Relaxed structures from a DFT study of interstitial H near the interface of amorphous Al2O3 on ZnO(11-20)

They can include metastable forms and reference structures, such as a clean host or a free molecule. Learned potentials proposed many of the starting structures, and made any amorphous part.

A periodic cell (Al100HO278Zn128, charge +1), relaxed in HSE06:
507
Lattice="11.2082 10.4233 0 -11.2082 10.4233 0 0 0 24.4161" pbc="T T T"
Zn -3.694 13.12 0.159
Zn 7.524 13.144 0.235
O -7.271 7.171 0.492
O 3.947 7.175 0.496
O -1.54 1.753 0.568
Zn 3.821 5.174 0.587
O -3.66 10.056 0.571
O 7.551 10.054 0.575
Zn -1.663 10.213 0.568
Zn 9.547 10.222 0.567
O -1.539 12.177 0.57
Zn 3.837 15.59 0.591
O -3.655 4.618 0.711
O 1.859 4.638 0.735
O 1.861 15.063 0.737
Zn 1.84 2.63 0.76
O -1.735 7.299 0.816
Zn -3.582 7.913 0.777
Zn 1.993 7.93 0.751
Zn 7.633 7.956 0.795
O -9.219 9.823 0.815
O 2.005 9.826 0.809
O -7.444 12.515 0.816
O 3.788 12.522 0.821
Zn 1.875 13.058 0.759
O -1.745 17.705 0.816
Zn 1.987 18.349 0.756
Zn -1.896 5.259 0.903
Zn -7.474 10.501 0.903
Zn 3.748 10.513 0.899
O -3.615 14.925 0.855
Zn -1.889 15.673 0.899
Zn -0.88 2.54 2.244
Zn -6.395 7.803 2.241
Zn 4.82 7.847 2.238
O -4.57 12.454 2.22
O 6.721 12.528 2.198
Zn -0.806 12.96 2.218
O 4.711 4.669 2.28
Zn -4.573 5.21 2.256
O -4.53 7.219 2.335
O 6.679 7.234 2.342
O -6.365 9.796 2.33
O -0.827 9.797 2.328
O 4.868 9.829 2.325
O 10.366 9.791 2.33
Zn -10.189 10.415 2.348
Zn 1.041 10.412 2.347
Zn -4.509 10.506 2.283
Zn 6.725 10.576 2.286
O 4.722 15.089 2.275
Zn -4.608 15.687 2.266
O 1.022 1.984 2.367
O -0.807 4.542 2.356
Zn 1.027 5.248 2.449
O 1.126 7.202 2.42
Zn -0.729 7.835 2.407
O 1.064 12.407 2.373
Zn -6.382 13.126 2.373
Zn 4.877 13.119 2.379
O -0.806 14.956 2.374
O 1.112 17.62 2.419
Zn -0.74 18.26 2.406
Zn 1.037 15.667 2.454
Zn -3.418 13.208 3.484
O -1.732 1.988 3.929
O -3.624 4.626 3.927
Zn 3.846 5.282 3.934
O -7.31 7.214 3.898
O 3.913 7.246 3.898
Zn -3.577 7.778 3.945
O -3.589 9.792 3.887
O 7.602 9.821 3.895
O -7.347 12.397 3.928
O -1.735 12.407 3.913
O 3.912 12.417 3.945
Zn 7.612 13.07 3.861
O -3.623 15.045 3.947
Zn 3.867 15.657 3.948
Zn 1.97 2.591 3.966
O 2.013 4.573 3.997
Zn -1.742 5.179 3.99
O -1.706 7.169 3.987
Zn 7.614 7.842 3.966
Zn 2.039 7.862 4.018
O -9.201 9.82 3.987
O 2.025 9.832 3.986
Zn -7.324 10.4 3.955
Zn -1.721 10.411 3.952
Zn 3.905 10.429 3.955
Zn 9.472 10.431 3.956
Zn 2.035 13.012 3.982
O 2.013 14.994 4
Zn -1.727 15.646 3.999
O -1.725 17.611 3.991
Zn 2.031 18.271 4.016
O 4.801 4.62 5.549
Zn -4.488 10.206 5.535
Zn 6.71 10.431 5.547
O 6.717 12.412 5.52
Zn -0.767 13.013 5.546
Zn -6.565 13.117 5.526
O 1.095 1.971 5.614
Zn -0.787 2.578 5.558
O -0.777 4.56 5.59
Zn -4.519 5.209 5.561
Zn 1.085 5.194 5.63
O -4.506 7.204 5.593
O 1.11 7.176 5.622
O 6.703 7.187 5.591
Zn -6.396 7.77 5.556
Zn -0.767 7.792 5.601
Zn 4.838 7.824 5.556
O -6.392 9.758 5.562
O -0.788 9.782 5.574
O 4.841 9.797 5.56
O 10.414 9.791 5.578
Zn -10.134 10.412 5.606
Zn 1.087 10.413 5.606
O 1.094 12.394 5.599
Zn 4.847 13.032 5.569
O -0.785 14.987 5.592
O 4.813 15.019 5.559
Zn -4.524 15.639 5.576
Zn 1.091 15.616 5.628
O 1.096 17.597 5.622
Zn -0.773 18.238 5.6
O -4.726 12.239 5.94
H -5.203 11.965 6.74
O -1.682 1.942 7.199
Zn 2.023 2.569 7.248
O 2.038 4.549 7.231
O -3.568 4.557 7.157
Zn -1.689 5.153 7.238
Zn 3.888 5.211 7.217
O -1.68 7.139 7.219
O -7.304 7.16 7.193
O 3.918 7.179 7.184
Zn -3.551 7.744 7.238
Zn 2.041 7.792 7.248
Zn 7.644 7.796 7.217
O -3.551 9.731 7.181
O -9.192 9.76 7.21
O 2.034 9.771 7.206
O 7.642 9.769 7.155
Zn -7.331 10.369 7.186
Zn -1.683 10.355 7.241
Zn 3.906 10.402 7.181
Zn 9.51 10.383 7.238
O -1.641 12.347 7.194
O -7.293 12.37 7.197
O 3.92 12.384 7.179
Zn 2.047 12.995 7.226
Zn 7.657 12.995 7.153
O -3.556 14.997 7.165
O 2.026 14.975 7.232
Zn -1.67 15.618 7.24
Zn 3.894 15.599 7.206
O -1.694 17.586 7.218
Zn -3.417 13.073 7.302
Zn 2.029 18.2 7.251
Zn -0.741 2.523 8.829
O -0.751 4.504 8.845
O 4.841 4.551 8.812
Zn -4.497 5.151 8.781
Zn -0.733 7.746 8.834
Zn -6.352 7.769 8.812
Zn 4.858 7.789 8.813
O -6.349 9.751 8.771
O 4.856 9.759 8.776
Zn -4.466 10.332 8.831
Zn -10.112 10.376 8.848
Zn 1.112 10.373 8.844
Zn 6.734 10.363 8.805
O -4.464 12.333 8.806
O 6.753 12.347 8.787
Zn -0.703 12.943 8.842
Zn -6.337 13.001 8.824
Zn 4.886 12.983 8.791
O -0.757 14.923 8.84
O 4.838 14.966 8.817
Zn -4.501 15.607 8.792
Zn -0.743 18.184 8.835
O 1.144 1.935 8.884
Zn 1.113 5.136 8.882
O -4.482 7.134 8.871
O 1.139 7.122 8.877
O 6.729 7.152 8.858
O -0.75 9.727 8.859
O 10.445 9.736 8.856
O 1.166 12.357 8.874
Zn 1.114 15.558 8.884
O 1.124 17.545 8.881
O -3.543 4.488 10.341
O -3.547 14.903 10.333
O -7.254 7.118 10.434
O -1.648 7.067 10.432
O 3.961 7.121 10.433
O -9.162 9.71 10.413
O -3.511 9.676 10.391
O 2.049 9.71 10.416
O 7.69 9.688 10.374
Zn -7.309 10.368 10.385
Zn 3.902 10.375 10.387
O -1.621 12.251 10.448
O -7.224 12.356 10.423
O 3.993 12.36 10.412
Zn -3.484 12.923 10.421
Zn 7.724 12.93 10.391
O -1.656 17.49 10.428
O -1.623 1.833 10.455
Zn 2.11 2.538 10.513
O 2.045 4.531 10.5
Zn -1.668 5.072 10.509
Zn 3.912 5.143 10.457
Zn -3.514 7.707 10.492
Zn 2.089 7.746 10.482
Zn 7.691 7.724 10.483
Zn 2.124 12.961 10.507
O 2.042 14.954 10.502
Zn -1.671 15.497 10.507
Zn 3.915 15.559 10.452
Zn 2.085 18.168 10.48
Zn -1.633 10.251 10.57
Zn 9.566 10.261 10.567
O -6.285 9.724 11.932
O 4.925 9.726 11.936
Zn -0.577 2.364 12.035
Zn -4.406 5.074 12.025
Zn -0.574 12.785 12.034
Zn -4.405 15.503 12.022
O -0.681 4.341 12.089
Zn -0.744 7.603 12.098
Zn -6.335 7.731 12.078
Zn 4.875 7.737 12.08
Zn -4.399 10.216 12.1
Zn 6.811 10.225 12.084
O -4.414 12.25 12.066
O 6.797 12.255 12.055
Zn -6.321 12.913 12.102
Zn 4.89 12.914 12.091
O -0.683 14.763 12.082
O -6.31 14.936 12.099
O 4.895 14.937 12.101
Zn -0.748 18.03 12.092
O 1.306 1.78 12.162
Zn 1.157 5.083 12.24
O -4.476 7.06 12.25
O 1.222 7.147 12.245
O 6.733 7.063 12.243
O -0.683 9.587 12.218
Zn -10.01 10.233 12.164
Zn 1.202 10.232 12.165
O 1.309 12.205 12.156
Zn 1.156 15.507 12.237
O 1.218 17.573 12.243
O -0.688 20.013 12.213
O -3.192 4.12 13.139
O -3.191 14.541 13.128
O -1.985 6.496 13.21
O -3.129 9.242 13.194
O 8.074 9.248 13.187
O -8.541 9.397 13.219
O 2.669 9.397 13.221
O -1.987 16.919 13.204
O 2.469 4.16 13.398
O 3.752 6.772 13.412
O -1.902 11.948 13.424
O 9.304 11.95 13.428
O -7.479 12.017 13.392
O 3.731 12.019 13.387
Al 7.762 12.865 13.443
O 2.466 14.586 13.403
O 3.749 17.197 13.412
Al -7.057 10.311 13.516
Al 4.152 10.313 13.519
Al -3.442 12.866 13.451
Al 4 5.018 13.609
Al -3.349 7.547 13.594
Al 7.86 7.552 13.589
Al 2.289 7.747 13.592
Al -1.545 15.236 13.649
Al 3.999 15.442 13.611
Al 2.286 18.171 13.589
Al -1.545 4.812 13.656
Al 2.181 2.387 13.779
Al 2.183 12.81 13.776
Al -1.618 9.929 13.916
Al 9.586 9.934 13.912
O 0.209 15.963 14.35
O 0.568 2.868 14.371
O 0.211 5.54 14.358
O 0.569 13.289 14.366
O -5.666 9.981 14.459
O 5.534 9.978 14.47
O -0.117 0.257 14.614
O -0.115 10.678 14.616
O -1.273 8.327 14.845
O -4.42 12.422 14.833
O 6.787 12.42 14.829
O -1.277 18.752 14.836
Al -0.818 1.943 14.854
Al -0.816 12.363 14.852
O -6.293 14.631 14.861
O 4.918 14.633 14.861
O -1.69 3.7 15.087
O 1.358 8.114 15.096
O -1.694 14.121 15.077
O 1.354 18.538 15.091
Al -0.064 7.063 15.164
Al -0.069 17.487 15.153
Al 1.277 4.34 15.304
O -3.69 7.314 15.339
O 7.517 7.316 15.335
Al 1.282 14.765 15.293
Al -4.418 10.69 15.389
Al 6.787 10.69 15.39
O -2.657 10.385 15.519
O 8.549 10.381 15.519
O 2.741 5.544 15.702
Al -10.225 9.853 15.71
Al 0.986 9.853 15.714
O -8.793 10.794 15.72
O 2.417 10.796 15.72
O 2.745 15.968 15.699
O 2.514 2.982 15.775
O 2.516 13.405 15.774
Al -5.06 13.64 15.96
Al 6.151 13.64 15.958
Al 3.776 4.149 16.261
O -4.348 4.852 16.26
O -6.232 7.703 16.331
O 4.975 7.702 16.333
Al -2.238 7.793 16.282
Al 3.778 14.572 16.26
O -4.35 15.276 16.257
Al -2.239 18.222 16.276
Al -4.904 6.521 16.435
Al 6.305 6.523 16.432
O -1.077 1.819 16.613
O -0.913 6.647 16.647
O -1.075 12.245 16.611
O -0.914 17.074 16.639
Al -1.237 3.574 16.788
Al -1.236 14.002 16.777
O 0.362 4.364 16.881
Al -8.052 11.93 16.857
Al 3.159 11.93 16.858
O -6.565 13.111 16.944
O 4.646 13.111 16.943
O 0.36 14.794 16.867
Al 3.439 6.739 16.978
Al 3.442 17.163 16.976
O -4.874 10.494 17.07
O 6.335 10.495 17.073
Al -1.757 10.611 17.084
Al 9.447 10.609 17.084
O -0.121 9.736 17.209
O -0.123 20.159 17.205
O -3.944 13.17 17.361
O 7.269 13.169 17.358
O 4.537 5.369 17.472
O 4.54 15.793 17.471
Al -6.187 9.124 17.615
Al 5.021 9.124 17.614
O 1.724 6.813 17.721
O -2.502 8.791 17.684
O 8.704 8.789 17.683
O 1.728 17.238 17.716
O -7.274 10.492 17.841
O 3.933 10.491 17.841
Al -3.788 4.569 17.916
Al -3.789 14.994 17.914
Al 0.181 5.907 17.983
O -4.007 6.578 18.004
Al 0.185 16.332 17.971
O -4.008 17 18.003
O -2.02 4.43 18.147
O -2.021 14.852 18.138
Al -4.184 11.68 18.225
Al 7.024 11.682 18.227
O -7.346 7.903 18.396
O 3.86 7.903 18.395
O -9.059 12.031 18.436
O 2.152 12.032 18.438
O -2.533 11.161 18.618
O 8.674 11.158 18.619
O 2.767 4.16 18.875
Al -3.628 8.085 18.867
Al 7.58 8.084 18.867
Al -0.112 9.04 18.858
O 2.771 14.583 18.876
Al -0.11 19.467 18.854
Al 4.494 4.483 19.028
Al 4.498 14.908 19.027
Al 1.318 3.056 19.107
O -0.518 7.317 19.123
Al 2.345 7.662 19.135
O -5.074 9.096 19.134
O 6.133 9.092 19.135
Al 1.323 13.479 19.109
O -0.512 17.742 19.114
Al 2.346 18.085 19.133
Al -8.379 10.566 19.179
Al 2.83 10.565 19.181
O -4.955 14.597 19.231
O 6.254 14.593 19.231
O -9.582 9.255 19.296
O 1.625 9.254 19.299
O -0.346 2.395 19.365
O 0.382 4.758 19.409
O -0.342 12.816 19.365
O 0.382 15.179 19.394
Al -1.244 3.955 19.738
Al -1.24 14.376 19.723
O -4.92 11.896 19.912
O 6.288 11.896 19.914
Al -1.526 11.693 20.076
Al 9.681 11.692 20.076
O -0.824 9.959 20.195
O 10.384 9.956 20.193
O -2.566 2.781 20.306
O -2.564 13.209 20.305
Al -5.489 10.255 20.427
Al 5.721 10.254 20.428
O 2.179 6.652 20.48
O -3.06 7.731 20.491
O 8.152 7.728 20.491
Al -4.241 13.554 20.497
Al 6.968 13.555 20.505
O 2.175 17.076 20.477
Al -1.412 6.964 20.63
O -7.292 10.31 20.639
O 3.917 10.309 20.64
Al -1.405 17.391 20.617
Al 2.317 4.816 20.66
Al 2.326 15.241 20.662
O 4.184 4.73 20.774
O 4.188 15.161 20.772
O 1.759 3.052 20.876
O -1.745 5.239 20.892
O 1.761 13.48 20.879
O -1.736 15.665 20.875
O -4.336 4.375 21.795
O -0.182 7.624 21.762
O 6.636 9.647 21.817
O -4.576 9.651 21.818
O -4.334 14.792 21.796
O -0.186 18.045 21.76
Al -0.331 9.949 21.95
O -1.072 1.185 21.965
O -9.83 10.587 22.021
O 1.383 10.592 22.02
O -1.072 11.613 21.966
Al -0.336 20.368 21.95
Al 5.282 5.077 22.083
O -5.755 6.839 22.131
O 5.456 6.835 22.134
Al 1.602 7.105 22.127
Al -4.114 7.782 22.092
Al 7.096 7.78 22.096
Al 5.284 15.503 22.085
Al 1.6 17.529 22.125
Al 1.641 1.967 22.193
Al 1.65 12.392 22.195
Al -8.071 10.116 22.312
Al 3.141 10.116 22.315
O 1.835 5.288 22.359
Al -2.556 15.371 22.45
O 1.837 15.714 22.358
Al -2.57 4.949 22.479
O -8.276 8.28 22.516
O 2.935 8.28 22.519
O -7.911 11.999 22.7
O 3.304 11.999 22.706
O -2.745 6.788 22.777
O -2.751 17.193 22.779
O -2.419 3.321 23.105
O -2.411 13.751 23.101
Al -1.091 2.281 23.357
Al -6.637 7.924 23.382
Al 4.578 7.927 23.383
O -1.042 9.23 23.423
Al -1.08 12.706 23.358
O -1.051 19.647 23.422
O 0.674 2.751 23.49
Al -0.984 7.369 23.528
O 0.682 13.172 23.495
O -6.569 14.592 23.491
O 4.63 14.592 23.483
Al -0.988 17.787 23.529
O -0.9 5.336 23.577
O -6.697 9.814 23.555
O 4.517 9.812 23.553
Al -4.855 10.154 23.581
Al 6.359 10.162 23.581
O -5.091 11.995 23.614
O 6.127 11.996 23.618
Al -6.664 12.817 23.648
Al 4.56 12.818 23.647
O -0.897 15.752 23.577
Al 0.847 5.121 23.761
O 6.387 8.25 23.783
O -4.828 8.251 23.783
Al 0.853 15.547 23.762
O 0.878 7.007 23.9
O 0.873 17.431 23.898
